Simulation summary

Q: What does transition-state theory on optB88-vdW//r2SCAN+rVV10 (no better than guessing on published processes) give for the initial uptake of (1-ethyl-1,4-cyclohexadiene)(ethylbenzene)ruthenium after the inhibitor 3-hexyne (100 Pa; a layer with a one-molecule gap in each cell wherever it stays) on bare Ru(0001) versus methylated amorphous SiO2 (a model of SiOCH), with 2.8 Si-CH3 and 1.4 OH per nm² (precursor at 10 Pa) (remark: r2SCAN+rVV10 missed its lab check on sticking probabilities; first steps on ideal surfaces, not a film's selectivity; one patch of a glass that a learned potential made; the limits are for a further step that takes 1 s or no time; the slab may have a lower form; this approach missed its lab check on selectivity; uptake on Ru(0001) is rough; uptake on SiOCH may be too low)?
A: The lower limit of log_10[R_uptake(Ru(0001))/R_uptake(SiOCH)] at 150 °C is -43.2, the lower limit of log_10[R_uptake(Ru(0001))/R_uptake(SiOCH)] at 250 °C is -34.5, the lower limit of log_10[R_uptake(Ru(0001))/R_uptake(SiOCH)] at 350 °C is -28.6, the upper end of the range of log10(rate on Ru(0001) / rate on SiOCH) for uptake at 150 °C is -41.2, the upper end of the range of log10(rate on Ru(0001) / rate on SiOCH) for uptake at 250 °C is -30.3 and the upper end of the range of log10(rate on Ru(0001) / rate on SiOCH) for uptake at 350 °C is -23.8.